DFT results

At the PBEsol level, monoclinic Co3 Ir2 Si5 in #12 shows an E_f of -0.45 eV/atom.